DFT results

At the HSE06 level, B on C's site next to P on Si's site in 3C-SiC (space group F-43m) (3C polytype, charge +1, spin 1/2, about Cs symmetry, nucleus: Si with 3 C at 1.87 to 1.90 Å and 1 B at 2.01 Å, 2.01 Å from the atom with the most spin, mean of 2 alike) (remark: probably depends on the cell's size; the isotropic part lacks core polarization) shows an isotropic part of the ²⁹Si hyperfine tensor of -5.25 MHz and a b(²⁹Si) (A∥ = a + 2b) of -15.2 MHz.
At the HSE06 level, sulfur on a lattice site adjacent to tin on a lattice site (SSi–SnSi) in c-silicon (charge +1, spin 1/2, about C3v symmetry, nucleus: Si with 4 Si at 2.35 to 2.36 Å, 3.86 Å from the atom with the most spin, mean of 3 alike) (remark: probably depends on the cell's size; the isotropic part lacks core polarization) shows an isotropic part of the ²⁹Si hyperfine tensor of -6.99 MHz and a b(²⁹Si) (A∥ = a + 2b) of -0.54 MHz.